According to rev-vdW-DF2, SiHCl₃ on the Ni/Si-terminated (111) surface of NiSi has a longest intra-adsorbate Cl-Si bond length of 2.05 Å and a silicon–hydrogen bond length in the adsorbate of 1.48 Å.
At the rev-vdW-DF2 level, SiH₂Cl₂ on Si-terminated C54 TiSi₂(111) with 10.3 preadsorbed Cl atoms per nm² (1.36 nm² surface supercell) (remark: the surface itself rearranges; the layer rearranges into a lower form than its reference; an adsorbed state may be short-lived; the layer has a lower arrangement that the search missed; may include a further rebuilding of the surface) shows a longest intra-adsorbate Cl-Si bond length of 2.06 Å and a silicon–hydrogen bond length in the adsorbate of 1.48 Å.
At the rev-vdW-DF2 level, Si₂Cl₆ on the Co/Si-terminated (110) surface of CoSi₂ shows a longest intra-adsorbate Cl-Si bond length of 2.08 Å and a Si–Si bond distance in the adsorbate of 2.37 Å.
According to rev-vdW-DF2, SiH2Cl2 adsorbed on Si-terminated NbSi2(10-12) precovered with 5.2 I per nm² (1.53 nm² cell) (remark: the surface itself rearranges) has a longest intra-adsorbate Cl-Si bond length of 2.07 Å and a silicon–hydrogen bond length in the adsorbate of 1.48 Å.
At the rev-vdW-DF2 level, SiCl₃I* on Si-terminated NiSi₂(111) shows a longest intra-adsorbate Cl-Si bond length of 2.05 Å and a silicon–iodine bond length in the adsorbate of 2.44 Å.
According to rev-vdW-DF2, SiCl₄ on Co(0001) has a longest intra-adsorbate Cl-Si bond length of 2.04 Å.
At the rev-vdW-DF2 level, SiCl₄ on Cu(111) shows a longest intra-adsorbate Cl-Si bond length of 2.04 Å.
At the rev-vdW-DF2 level, Si2Cl6 adsorbed on Si-terminated TaSi2(10-12) shows a longest intra-adsorbate Cl-Si bond length of 2.06 Å and a Si–Si bond distance in the adsorbate of 2.37 Å.
At the rev-vdW-DF2 level, SiCl₃I adsorbed on the Si-terminated (112) surface of tetragonal MoSi₂ shows a longest intra-adsorbate Cl-Si bond length of 2.05 Å and a silicon–iodine bond length in the adsorbate of 2.44 Å.
According to rev-vdW-DF2, SiCl₂I₂ adspecies on the Si-terminated (011) surface of PtSi (cell axes b < a < c) (remark: a pose with a barely broken bond is lower; some starts fell apart, so it may be short-lived) has a longest intra-adsorbate Cl-Si bond length of 2.06 Å and a silicon–iodine bond length in the adsorbate of 2.46 Å.